crystal & symmetry & system & method & remark & energy of substitution [eV] \\
\hline
YScInN3 & Imm2 & tin at the indium position, 1 in 9 & PET-OMat-S (machine-learned potential) & - & 0.27 \\
HfO2 & P42/nmc & Zr substituting for Hf, 1 in 8 & SevenNet-l3i5 (machine-learned potential) & - & 0.60 \\
SrCuNiAs2 & I-4m2 & bismuth at the arsenic position, 1 in 10 & GGA-PBE & - & 0.97 \\
Li2TaNbO6 & R3 & W substituting for Ta, 1 in 4 & r²SCAN & doubtful: it includes the strain energy of another functional's geometry & 3.82 \\
cubic yttrium sesquioxide & Ia-3 & scandium at the yttrium position (site 2 of 2), 1 in 16 & GGA-PBE & - & 0.31 \\
cubic aluminum monophosphide & - & mercury at the aluminum position, 1 in 16 & LDA & doubtful: it includes the strain energy of another functional's geometry & 2.45 \\
ferrous telluride & Cmme & gallium at the iron position, under -2.4% of biaxial strain in the (001) plane, 1 in 16 & rev-vdW-DF2 & - & 0.40 \\
In3PAs2 & Pmm2 & selenium at the phosphorus position, 1 in 4 & SevenNet-0+D3(BJ) (machine-learned potential) & - & -0.48 \\
silicon(IV) oxide & P6_322 & germanium at the silicon position, 1 in 12 & r²SCAN & doubtful: it includes the strain energy of another functional's geometry & 4.04 \\
LiSrSbS3 & P21/c & Co substituting for Li, 1 in 4 & MACE-MPA-0 (machine-learned potential) & - & 2.76 \\
fluorite-type strontium difluoride & - & sulfur at the fluorine position, 1 in 16 & GGA-PBEsol & - & 7.15 \\
cubic barium difluoride & Fm-3m & potassium at the barium position, 1 in 8 & r²SCAN & - & 7.26 \\